Calculated properties

Within r²SCAN+U, SrCmVO4 [Aem2] is found to have a magnitude of e²qQ/h at the V site of 6.94 MHz and a highest V NQR frequency of 1.40 MHz.